## TS of the protolysis WH(O)F3(g) + H2(g) → WH2(O)F2(g) + HF(g), along the singlet reaction coordinate
ωB97X-V results
H-F distance (forming bond): 1.25 Å
H-F Mayer bond order (forming bond): 0.33

## the reactant complex of the gas-phase protolysis In(OH)F2 + H2O → In(OH)2F + HF, singlet
ωB97X-D3(BJ) results
H-F distance (bond that the reaction forms): 2.50 Å
H-F Mayer bond order (bond that the reaction forms): 0.00

## TS of the protolysis Mo(NH2)F5(g) + NH3(g) → Mo(NH2)2F4(g) + HF(g), along the singlet reaction coordinate
ωB97X-D3(BJ) results
H-F distance (forming bond): 1.00 Å
H-F Mayer bond order (forming bond): 0.75